Task: estimate the GGA-PBEsol result for a 2D form of ordered PtS0.5Te0.5 (+0.5% uniaxial strain along a shortest lattice vector).
Answer: average nearest-neighbor distance 2.450 Å, thickness t measured between outermost atomic centres 3.866 Å, shortest Te–X distance (X in the first shell) 2.577 Å, maximum first-shell Te–neighbour separation r_max 2.578 Å and in-plane transverse strain -0.304 %

Task: estimate the GGA-PBE result for Sn2HgSeTe2 (P-3m1, No. 164) (-1.5% biaxial strain in the (0001) plane, other dimensions held).
Answer: average nearest-neighbor distance 3.048 Å, shortest Hg–X distance (X in the first shell) 3.085 Å and maximum first-shell Hg–neighbour separation r_max 3.085 Å

Task: estimate the DFT-LDA result for a sheet of InGaS2 (on the lattice of InGaSe2).
Answer: average nearest-neighbor distance 2.451 Å, thickness t measured between outermost atomic centres 4.711 Å and average nearest-neighbor distance at the 3-coordinate S site 2.451 Å

Task: estimate the GGA-PBEsol result for MnSiN2 (Cm, No. 8) (-4.5% uniaxial strain along [001], other dimensions held).
Answer: average nearest-neighbor distance 1.749 Å, shortest Si–X distance (X in the first shell) 1.678 Å and maximum first-shell Si–neighbour separation r_max 1.739 Å

Task: estimate the GGA-PBE result for ordered Ba0.75Sr0.25O (Pm-3m, No. 221) (+2.25% shear strain between [110] and [001]).
Answer: average nearest-neighbor distance 2.753 Å, shortest O–X distance (X in the first shell) 2.753 Å and maximum first-shell O–neighbour separation r_max 2.753 Å

Task: estimate the GGA-PBEsol result for Ta5W5N12 (P321, No. 150) (+3% shear strain between [11-20] and [1-100]).
Answer: average nearest-neighbor distance 2.088 Å, shortest W–X distance (X in the first shell) 2.067 Å and maximum first-shell W–neighbour separation r_max 2.256 Å

Q: What does DFT-LDA give for TiWO5 (Amm2, No. 38) (+3% biaxial strain in the (010) plane, other dimensions held)?
A: The average nearest-neighbor distance is 1.905 Å, the shortest O–X distance (X in the first shell) is 1.819 Å and the maximum first-shell O–neighbour separation r_max is 2.029 Å.

Task: estimate the GGA-PBEsol result for Cr2VTe4 (C2/m, No. 12) (-3% biaxial strain in the (001) plane, other dimensions held).
Answer: average nearest-neighbor distance 2.642 Å, shortest Cr–X distance (X in the first shell) 2.632 Å and maximum first-shell Cr–neighbour separation r_max 2.923 Å

Q: What does GGA-PBEsol give for RuCu3 (P-6m2, No. 187) (on the lattice of NiCu3)?
A: The average nearest-neighbor distance is 2.456 Å and the average nearest-neighbor distance at the 12-coordinate Ru site is 2.528 Å.

Q: What does GGA-PBE give for ZrGe2O6 (C222, No. 21) (on the lattice of TiGe2O6) (remark: doubtful)?
A: The average nearest-neighbor distance is 1.760 Å.

Task: estimate the PBE+D3(BJ) result for WMoS3Te (P3m1, No. 156) (-4.5% biaxial strain in the (0001) plane, other dimensions held).
Answer: average nearest-neighbor distance 2.434 Å, shortest Te–X distance (X in the first shell) 2.694 Å and maximum first-shell Te–neighbour separation r_max 2.694 Å

Q: What does r2SCAN+D3(BJ) give for MgSnO2 (P21/m) (+3.6% shear strain between [001] and [010])?
A: The average nearest-neighbor distance is 2.022 Å, the shortest Mg–X distance (X in the first shell) is 1.979 Å and the maximum first-shell Mg–neighbour separation r_max is 2.008 Å.

Q: What does GGA-PBEsol give for L10 PtPd (-1.5% biaxial strain in the (001) plane, other dimensions held)?
A: The average nearest-neighbor distance is 2.710 Å, the shortest Pt–X distance (X in the first shell) is 2.710 Å and the maximum first-shell Pt–neighbour separation r_max is 2.734 Å.

Task: estimate the GGA-PBE result for Cd2SeSO8 (Pm, No. 6) (+2% biaxial strain in the (001) plane, other dimensions held).
Answer: average nearest-neighbor distance 1.709 Å, shortest O–X distance (X in the first shell) 1.475 Å and maximum first-shell O–neighbour separation r_max 1.696 Å

Q: What does GGA-PBE give for SrPtAs (P63/mmc) (-3.6% uniaxial strain along [1-100], other dimensions held)?
A: The average nearest-neighbor distance is 2.712 Å, the shortest As–X distance (X in the first shell) is 2.426 Å and the maximum first-shell As–neighbour separation r_max is 2.441 Å.

Q: What does r²SCAN give for Ru3Si2 (P-6m2, No. 187) (on the lattice of Ru3Ge2)?
A: The average nearest-neighbor distance is 2.455 Å and the average distance from the Si site to the atoms in its nearest-neighbour shell is 2.590 Å.

Q: What does PBE+D3(BJ) give for Sn3PtSe8 (P-1) (on the lattice of Sn3PtS8)?
A: The average nearest-neighbor distance is 2.591 Å and the average nearest-neighbor distance at the 3-coordinate Se site is 2.624 Å.

Task: estimate the GGA-PBEsol result for SnSi3C2Ge2 (Cm) (+2% uniaxial strain along [001], other dimensions held).
Answer: average nearest-neighbor distance 2.080 Å, shortest C–X distance (X in the first shell) 1.885 Å and maximum first-shell C–neighbour separation r_max 2.235 Å

Q: What does GGA-PBEsol give for orthorhombic KNbO3 (started as Pm) (remark: doubtful)?
A: The average nearest-neighbor distance is 2.060 Å and the shortest Nb nearest-neighbor distance is 1.864 Å.

Q: What does GGA-PBE give for Ga3Ni2 (P-3m1, No. 164) (on the lattice of Al3Ni2)?
A: The average nearest-neighbor distance is 2.438 Å and the average distance from the Ga site to the atoms in its nearest-neighbour shell is 2.630 Å.

Task: estimate the GGA-PBE result for HfMoN2 (P-3m1, No. 164) (-3% biaxial strain in the (10-10) plane, other dimensions held).
Answer: average nearest-neighbor distance 2.183 Å, shortest N–X distance (X in the first shell) 2.173 Å and maximum first-shell N–neighbour separation r_max 2.215 Å

Q: What does r²SCAN give for InAlBN3 (P3m1, No. 156) (on the lattice of GaAlBN3)?
A: The average nearest-neighbor distance is 1.688 Å and the average nearest-neighbor distance at the 4-coordinate In site is 2.002 Å.

Q: What does GGA-PBEsol give for Rh2Pt (R32, No. 155)?
A: The average nearest-neighbor distance is 2.707 Å, the a-axis length is 4.694 Å, the unit cell dimension c is 13.38 Å and the average nearest-neighbor distance at the 12-coordinate Rh site is 2.717 Å.

Task: estimate the rev-vdW-DF2 result for Pb7GeO8 (Cm, No. 8) (on the lattice of Sn7GeO8).
Answer: average nearest-neighbor distance 2.209 Å and average nearest-neighbor distance at the 4-coordinate Pb site 2.369 Å